| Crystal | System | Method | Remark | Shortest bond from adsorbate Ta to surface Si [Å] | Shortest bond from adsorbate Cl to surface Si [Å] | Longest Ta-Cl bond length within the adsorbate [Å] |
|---|---|---|---|---|---|---|
| TaCl5 adsorbed on Si-terminated TaSi2(10-12) precovered with 11.8 Si per nm² | 1.53 nm² cell | rev-vdW-DF2 | a ligand has nearly left the adsorbed molecule | 2.73 | 2.17 | 2.86 |